Simulation summary

Compound  Space group  Case  Functional  Remark  Result  measured
AlSc4N5  I4/m  +0.75% uniaxial strain along [001]  DFT-PBEsol  -  mean transverse strain ε$_{trans}$ -0.159 %  -
Pd3Al7  Im-3m  -  DFT-PBEsol  -  volume per atom 16.5 Å3/atom  -
HfNb$_{7}$N$_{8}$ (hafnium niobium nitride)  #47  -  PET-OMAD-S (machine-learned potential)  -  ΔH$_{f}$ -1.28 eV atom⁻¹  -
ZrPtS$_{4}$ (zirconium platinum sulfide)  #13  at a pressure of 1 GPa  PBE+D3(BJ)  doubtful  harmonic average of the effective mass of holes over crystal directions 0.730 m0  -
ordered Zr$_{0.5}$Ti$_{0.5}$C  #59  -  PET-OMat-S (machine-learned potential)  without LO-TO splitting  top zone-centre optical mode 646 cm^-1  -
rosiaite (lead metaantimonate)  -  (10$\bar{1}$0)-plane biaxial strain: +1.6%  DFT-PBEsol  -  CBM effective mass 0.39 m0  -
ordered In$_{0.5}$Al$_{1.5}$O$_{3}$  #148  -  DFT-PBEsol  -  B$_{0}$ 171 GPa  -
ordered AlP$_{0.75}$As$_{0.25}$  #160  sheared by +3% between the [0001] and [11$\bar{2}$0] axes  DFT-PBE  -  CBM effective mass 0.34 m0  -
Ba2TiNbS6  P-3m1  -  MACE-MPA-0 (machine-learned potential)  without LO-TO splitting  top zone-centre optical mode 356 cm^-1  -
ordered Sc$_{0.8}$In$_{0.2}$N  #12  -  PET-OMat-S+D3(BJ) (machine-learned potential)  -  B$_{0}$ 199 GPa  -
SrFe$_{2}$Al$_{2}$O$_{7}$ (strontium iron aluminum oxide)  #15  -  PBE+U  -  ΔH$_{f}$ -2.70 eV atom⁻¹  -
scandia  #132  -  DFT (LDA)  -  ΔH$_{f}$ -3.51 eV atom⁻¹  Sc2O3 (cubic, Ia-3): formation enthalpy = -1909 kJ/mol
Ag$_{3}$CuCl$_{2}$Br$_{2}$  #166  at a pressure of 1 GPa  DFT (LDA)  -  volume per atom 18.9 Å3/atom  -
ordered ScIn$_{0.5}$Ga$_{0.5}$O$_{3}$  #146  -1% strain applied along the [0001] axis  DFT-PBEsol  doubtful  harmonic average of the effective mass of holes over crystal directions 1.412 m0  -
La$_{2}$NiAlO$_{6}$ (lanthanum nickel aluminum oxide)  #12  -  MACE-MPA-0 (machine-learned potential)  -  arithmetic mean of the Voigt and Reuss shear moduli 46.93 GPa; Young's modulus E in the Hill approximation 127.2 GPa; ν$_{VRH}$ 0.355; longitudinal sound speed in the polycrystalline material 5.635 km s⁻¹; shear sound speed (polycrystalline) 2.670 km s⁻¹; elastic Debye temperature θ$_{D}$ 395.2 K  -
TaWSi$_{4}$ (tantalum tungsten silicide)  #65  -  DFT-PBEsol  -  electronic density of states near the Fermi level (within about 0.2 eV) 0.235 states/eV per atom  -